First-principles data

r²SCAN gives a free-standing (11-20) slab, 1.17 nm thick, of WC (tungsten carbide) (space group P-6m2, hexagonal) (number of atomic layers N = 8) (remark: not checked against measurements; magnetic here, unlike the bulk, perhaps spuriously) an E − E_bulk per atom at 0 K of 0.448 eV/atom and an excess energy per unit nominal surface area at 0 K of 4.00 J/m^2. RPBE on rescaled r2SCAN geometries gives a free-standing (10-10) slab, 3.09 nm thick, of Os (osmium) (space group P63/mmc, hexagonal) (26-atomic-layer slab, Os-terminated on both sides with an unrelaxed first interlayer spacing of 0.79 Å) (remark: not checked against measurements) an E − E_bulk per atom at 0 K of 0.184 eV/atom and an excess energy per unit nominal surface area at 0 K of 3.19 J/m^2. PBEsol on rescaled r2SCAN geometries predicts that a free-standing 1.07 nm diameter [001] nanowire of NiSi (space group Pnma) (42 atoms per repeat, as Ni21Si21) (remark: not checked against measurements; partly reconstructed from the ideal cut) has an E − E_bulk per atom at 0 K of 0.602 eV/atom and an excess energy per unit nominal surface area at 0 K of 2.18 J/m^2. PBEsol on rescaled r2SCAN geometries gives a free-standing 1.84 nm thick (111) film of Al (space group Fm-3m) (8 atomic layers) (remark: not checked against measurements) an E − E_bulk per atom at 0 K of 0.105 eV/atom and an excess energy per unit nominal surface area at 0 K of 0.96 J/m^2. RPBE on rescaled r2SCAN geometries predicts that a free-standing (110) slab, 1.13 nm thick, of CoSi2 (cobalt disilicide) (space group Fm-3m, cubic) (number of atomic layers N = 6) (remark: not checked against measurements) has an E − E_bulk per atom at 0 K of 0.216 eV/atom and an excess energy per unit nominal surface area at 0 K of 1.52 J/m^2. PBEsol on rescaled r2SCAN geometries gives a free-standing (110) slab, 1.77 nm thick, of Ir (iridium) (space group Fm-3m, cubic) (number of atomic layers N = 13) (remark: not checked against measurements) an E − E_bulk per atom at 0 K of 0.332 eV/atom and an excess energy per unit nominal surface area at 0 K of 3.33 J/m^2. RPBE on rescaled r2SCAN geometries gives a free-standing (111) slab, 1.81 nm thick, of Ta (tantalum) (space group Im-3m, cubic) (number of atomic layers N = 19) (remark: not checked against measurements) an E − E_bulk per atom at 0 K of 0.329 eV/atom and an excess energy per unit nominal surface area at 0 K of 2.59 J/m^2. PBEsol on rescaled r2SCAN geometries gives a free-standing [10-10] NW (diameter 0.61 nm) of Ru (ruthenium) (space group P63/mmc, hexagonal) (periodic cell containing 10 atoms) (remark: not checked against measurements) an E − E_bulk per atom at 0 K of 2.015 eV/atom and an excess energy per unit nominal surface area at 0 K of 3.65 J/m^2. RPBE on rescaled r2SCAN geometries predicts that a free-standing (111) slab, 4.95 nm thick, of Al3Sc (scandium trialuminide) (space group Pm-3m, cubic) (number of atomic layers N = 21) (remark: not checked against measurements) has an E − E_bulk per atom at 0 K of 0.048 eV/atom and an excess energy per unit nominal surface area at 0 K of 1.09 J/m^2. PBEsol on rescaled r2SCAN geometries predicts that a free-standing (0001) slab, 0.48 nm thick, of MoP (molybdenum phosphide) (space group P-6m2, hexagonal) (3 atomic planes thick, molybdenum outermost on each side) (remark: not checked against measurements) has an excess energy with respect to bulk at 0 K with metallic molybdenum as the reference for surplus atoms of 1.327 eV/atom and an excess energy normalised by nominal surface area (T = 0 K, extra atoms referred to molybdenum metal) of 3.57 J/m^2. RPBE on rescaled r2SCAN geometries predicts that a free-standing (100) slab, 0.89 nm thick, of Cu (copper) (space group Fm-3m, cubic) (number of atomic layers N = 5) (remark: not checked against measurements) has an E − E_bulk per atom at 0 K of 0.205 eV/atom and an excess energy per unit nominal surface area at 0 K of 1.21 J/m^2. PBEsol on rescaled r2SCAN geometries gives a free-standing (001) slab, 1.02 nm thick, of TiAl (titanium aluminide) (space group P4/mmm, tetragonal) (5-atomic-layer film, symmetric Al termination, indexed in the four-atom cell setting) (remark: not checked against measurements) an excess energy with respect to bulk at 0 K with metallic aluminum as the reference for surplus atoms of 0.274 eV/atom and an excess energy normalised by nominal surface area (T = 0 K, extra atoms referred to aluminum metal) of 1.40 J/m^2. PBEsol on rescaled r2SCAN geometries gives a free-standing (001) slab, 0.59 nm thick, of NbAs (niobium arsenide) (space group I41md, tetragonal) (asymmetric slab of 4 atomic layers, Nb-terminated top surface) (remark: not checked against measurements) an E − E_bulk per atom at 0 K of 0.817 eV/atom and an excess energy per unit nominal surface area at 0 K of 2.21 J/m^2. r²SCAN predicts that a free-standing [001] NW (diameter 0.44 nm) of MoSi2 (molybdenum disilicide) (space group I4/mmm, tetragonal) (9 atoms/cell, cell formula Mo3Si6) (remark: not checked against measurements; partly reconstructed from the ideal cut; magnetic here, unlike the bulk, perhaps spuriously) has an E − E_bulk per atom at 0 K of 1.701 eV/atom and an excess energy per unit nominal surface area at 0 K of 2.26 J/m^2. r²SCAN predicts that a free-standing [100] NW (diameter 0.44 nm) of W (tungsten) (space group Im-3m, cubic) (periodic cell containing 3 atoms) (remark: not checked against measurements; magnetic here, unlike the bulk, perhaps spuriously) has an E − E_bulk per atom at 0 K of 3.428 eV/atom and an excess energy per unit nominal surface area at 0 K of 3.77 J/m^2. r²SCAN gives a free-standing 0.45 nm thick (100) film of RhAl (space group Pm-3m) (3 atomic layers, both faces Al-terminated) (remark: not checked against measurements; the relaxation wasn't fully converged; magnetic here, unlike the bulk, perhaps spuriously) an excess energy with respect to bulk at 0 K with metallic aluminum as the reference for surplus atoms of 0.592 eV/atom and an excess energy normalised by nominal surface area (T = 0 K, extra atoms referred to aluminum metal) of 1.60 J/m^2.